With HSE, we obtain for Pb4GeS5 (P1) a computed direct band gap of 1.22 eV, a density ρ of 6.72 g cm⁻³ and a ΔE vs. competing phases of 48 meV/atom. With r²SCAN+rVV10, we obtain for LiWSbO6 (Pbcn) a net magnetic moment μ of 0.00 μB per atom. Calculations on MoGe (P213) with r²SCAN yield an enthalpy of formation of -0.07 eV atom⁻¹. With r²SCAN, we obtain for PmCuOSe (P4/nmm) a density ρ of 7.32 g cm⁻³ and a ΔE vs. competing phases of -10 meV/atom. Calculations on LiZnI5 (Cm) with r²SCAN yield a computed Eg of 1.48 eV. With r²SCAN+rVV10, we obtain for KBi2Po2 (R-3m) a planar-surface αs of 47 %, a Q_LSP (−ε′/ε″) at 350 nm of 0.39 and a ratio of the second-largest to the largest principal plasma energy of 1. With r²SCAN, we obtain for CaMgNH (P3m1) a net magnetic moment μ of 0.00 μB per atom. Calculations on BaCdO2 (Cmcm) with r²SCAN yield an effective hole mass mh* along the direction of largest mass of 10.89 mₑ, an energy separation between the highest and second-highest valence bands at the VBM k-point of 0.28 eV, a minimum energy separation to the next conduction band for states near the CBM of 2.20 eV, a smallest separation ΔE_min to the next band for near-edge hole states of 0.18 eV, an energy separation between the CBM and the opposite-spin conduction band edge of 0.00 eV and a depth of the highest opposite-spin valence state below the valence band maximum of 0.00 eV. Calculations on LiMg4GaP4 (C2/m) (gap: HSE06, wavelength: 589, thickness: 500) with an independent-particle absorption spectrum (r²SCAN, shifted to HSE06's gap) yield a computed optical absorption edge minus bandgap of 0.92 eV, a RI at 589 nm of 3.14 and a birefringence at 589 nm of 0.162. With HSE, we obtain for RbBaBi (Pnma) a computed Eg of 0.70 eV. Calculations on CsCu3O2 (P-3m1) (temperature: 300, bands: hse06, carriers: holes, doping: 19) with r²SCAN's bands fitted to HSE06's (with spin-orbit coupling) yield an electronic band gap used (HSE06 hybrid functional, spin-orbit effects included) of 2.84 eV. With r²SCAN+rVV10, we obtain for BaPtSb2 (Cmcm) a planar-surface αs of 47 %, a Q_LSP (−ε′/ε″) at 1064 nm of 0.34, a 1064 nm reflectivity of 62 %, a light transmittance τv of a layer of thickness 10 nm under daylight illumination of 32 %, a polarization contrast in reflectance at 1064 nm of 31 points and a ratio of the second-largest to the largest principal plasma energy of 0.87. With r²SCAN, from the optical spectrum, we obtain for Y2MgNi2 (P4/mbm) an intraband plasma frequency of 3.51 eV. Calculations on sodium sulfhydrate (P21/m) with r²SCAN+rVV10 yield an average electron effective mass of 0.54 mₑ. With r²SCAN+rVV10, we obtain for Al(SCN)S (P-1) a net magnetic moment μ of 0.00 μB per atom. Calculations on CsPb2Nb3O10 (Pmc21) with G0W0 from r²SCAN yield a computed direct–fundamental quasiparticle gap difference (G₀W₀, electron–hole interaction neglected) of 0.51 eV. Calculations on Hf3TaC4 (Pm-3m) with r²SCAN yield a volume per atom of 12.1 Å3/atom. With r²SCAN, we obtain for NaCaSb (Pnma) a density ρ of 3.52 g cm⁻³, a ΔE vs. competing phases of -31 meV/atom and an E_coh per atom of 2.87 eV atom⁻¹. With r²SCAN+rVV10, averaged at 300 K, we obtain for NaFeSe2 (C2/c) an average hole effective mass of 1.89 mₑ. Calculations on K6MgO4 (P63mc) with strained cells' levels (r²SCAN, without spin-orbit coupling) yield a deformation potential E_def of the valence band of 1.8 eV. With r²SCAN+rVV10, we obtain for gold monosulfide (C2/m) a density ρ of 9.09 g cm⁻³, an E_coh per atom of 3.49 eV atom⁻¹ and a total density of states (TDOS) at EF of 0.06 per eV per atom. With r²SCAN, we obtain for CuIn5Se8 (F-43m) a density ρ of 5.90 g cm⁻³, a ΔE vs. competing phases of 19 meV/atom and an E_coh per atom of 3.22 eV atom⁻¹. Calculations on YRh3B2 (P6/mmm) with PBEsol with the coupling to phonons yield an electronic heat capacity coefficient γel of 8.13 mJ/(mol K²). Calculations on Be2AlAsSe2 (Pmn21) with r²SCAN+rVV10 yield a density ρ of 4.06 g cm⁻³, a ΔE vs. competing phases of 47 meV/atom and an E_coh per atom of 4.11 eV atom⁻¹. Calculations on TlPbSF (R3m) with r²SCAN with spin-orbit coupling yield a fraction of the CBM spin texture along a single axis (r2SCAN) of 86 %, a r²SCAN spin-splitting energy ΔE at the CBM of 14 meV, a r²SCAN VB-edge uniaxial spin fraction of 50 %, a spin splitting at the top of the valence band with the r2SCAN meta-GGA of 3 meV and a Rashba coupling strength αR at the bottom of the conduction band in r2SCAN of 0.34 eV Å. Calculations on Li10Ni2Mn3O15 (C2/m) with r²SCAN+U (remark: the magnetic order is undecided) yield a net magnetic moment μ of 0.30 μB per atom. With PBEsol with the coupling to phonons, we obtain for PtAg4AlO2 (P-3m1) an electronic heat capacity coefficient γel of 4.48 mJ/(mol K²). With GGA-PBE, we obtain for Ta3Ru4Rh2B6 (P1) a net magnetic moment μ of 0.00 μB per atom. Calculations on KNaB2O4 (C2) with r²SCAN (remark: without LO-TO splitting) yield a top zone-centre optical mode of 1564 cm^-1. With GGA-PBEsol, we obtain for ZrTiN (Cmmm) an Allen–Dynes logarithmic average frequency of 28.4 meV, a London penetration depth λL in the clean limit of 64 nm, a ξ0 (clean limit) of 598 nm and a λ⟨ω²⟩ of 541 meV². With PBE0, we obtain for chalcopyrite lithium gallium ditelluride (I-42d) an enthalpy of formation of -0.77 eV atom⁻¹. Calculations on cesium orthophosphate (Imm2) with r²SCAN yield a net magnetic moment μ of 0.00 μB per atom.